Q: What does PBEsol give for cubic ordered K0.25Li0.75Br (Pm-3m) (remark: doubtful: the cell and its end members may not have kept one structure)?
A: The mixing energy relative to LiBr and KBr in the Fm-3m structure is 124.8 meV/atom.